DFT results

crystal	system	theory	remark	result
amorphous Ga2O3	O atom (bonded to 3 Ga at 1.89 to 1.97 Å), non-defective cell, melt-quench realization 7	HSE06 on r2SCAN geometries	such values missed their lab check; a learned potential made the glass	C_Q(¹⁷O) -6.06 MHz
α-cristobalite SiO2(101) slab terminated by 2.4 Me3SiO and 2.4 OH groups per nm² of surface	C atom (in a molecule with no bond to the surface; bonded to 3 H and C) of intact adsorbed BuPO3H2, θ = 0.61 nm⁻²	PBEsol ΔSCF on r2SCAN+rVV10 geometries	not checked against measurements; one of several forms of this termination	core-level C 1s binding-energy shift (relative to C bonded to 3 H and C in gaseous BuPO3H2) -0.60 eV